Calculated properties

According to AM05, TaCoRe (P3m1) has a density of states within about 0.2 eV of the Fermi energy of 1.119 states/eV per atom, an avg. Fermi velocity vF of 2.962 10⁵ m/s, a spin polarization ratio near the Fermi energy of -44.91 % and a largest local spin magnetic moment μ_spin of 1.626 Bohr magnetons.

At the PET-OMAD-S (machine-learned potential) level, InGaNSb (Pm) shows a mean atomic volume of 21.8 A^3/atom.